Computed values

the Mo(CH2CHCH2)2* fragmentation step giving Mo(CH2CHCH2)* + CH2CHCH2* on an Mo(110) slab was studied in harmonic transition-state theory on rev-vdW-DF2 (remark: this method missed its lab check on barriers), where its log10 k_fwd (s⁻¹) at 200 °C equals 2.2, its log10 k_fwd (s⁻¹) at 300 °C equals 4.2, its log10 k_fwd (s⁻¹) at 400 °C equals 5.5 and its log10 of the reverse reaction rate per site in s⁻¹ at unit coverages and 300 °C equals 6.9.
the reaction cyclo[C(C(CH)(CH3))CHCHC(CH2)CHCH]* → cyclo[C(C(C)(CH3))CHCHC(CH2)CHCH]* + H* on Ru(10-11) was studied in harmonic transition-state theory on rev-vdW-DF2 (remark: this method missed its lab check on barriers), where its log10 k_fwd (s⁻¹) at 200 °C equals 9.2, its log10 k_fwd (s⁻¹) at 300 °C equals 9.8, its log10 k_fwd (s⁻¹) at 400 °C equals 10.3 and its log10 of the reverse reaction rate per site in s⁻¹ at unit coverages and 300 °C equals 6.4.